{"compound": "monoclinic C24H28N2O4", "space_group": "C2/c", "method": "rVV10", "CBM effective mass [m_0]": 1.79}
{"compound": "tetragonal Bi2Sr2BaO6", "space_group": "I4/mmm", "method": "DFT-HSE06", "CBM effective mass [m_0]": 0.56}